When Mg<sub>5</sub>HgS<sub>4</sub>Se<sub>2</sub> (P3m1) (-4.5% (11-20) biaxial strain, out-of-plane dimension fixed) is calculated with PBEsol, the absorption edge at α = 10 μm⁻¹ is 3.405 eV, the reflectance at 589 nm is 17.85 %, the refractive index at 589 nm is 2.456, the 589 nm extinction coefficient is 0.125, the refractive index at 193 nm is 2.368 and the 193 nm extinction coefficient is 1.864.